DFT results

TaAu₃S₂Te₂ in Cmm2 by r²SCAN → first-shell Te bond distance (max.) 2.750 Å
ordered CdSnS₁.₅Te₀.₅ in Pmmm by GGA-PBE → first-shell Te bond distance (max.) 3.014 Å
ordered Sn₀.₅Ge₀.₅Se₀.₈₇₅Te₀.₁₂₅ in Pm, uniaxial strain ∥ [100]: +2% by rVV10 → first-shell Te bond distance (max.) 3.490 Å, average transverse strain -0.636 %
PtVTe₄ in P2/m, uniaxial strain ∥ [100]: -1.6% by PBE+D3(BJ) → first-shell Te bond distance (max.) 2.738 Å, average transverse strain 0.478 %
MgMnSeTe in Pm, +1% uniaxial strain along [001] by GGA-PBEsol → first-shell Te bond distance (max.) 2.955 Å, average transverse strain -0.264 %
Zn6STe5 in Cm, +1% biaxial strain in the (010) plane by GGA-PBE → first-shell Te bond distance (max.) 2.722 Å, relative change in the (010) interplanar spacing -0.671 %
Te₂V₂O₉ in Fdd2, biaxially strained by +1.5% in the (001) plane by GGA-PBEsol → first-shell Te bond distance (max.) 1.943 Å, relative change in the (001) interplanar spacing -0.643 %
ZnHgCdTe₃ in Imm2, biaxially strained by -1.5% in the (001) plane by r²SCAN → first-shell Te bond distance (max.) 2.825 Å, relative change in the (001) interplanar spacing 1.878 %
GaAuSeTe in R3m, biaxially strained by +0.5% in the (0001) plane by GGA-PBEsol (remark: doubtful) → first-shell Te bond distance (max.) 2.891 Å
Ge₃Sb₂Se₃Te₃ in C2/m, biaxially strained by +0.8% in the (001) plane by GGA-PBEsol → first-shell Te bond distance (max.) 3.029 Å, relative change in the (001) interplanar spacing -0.553 %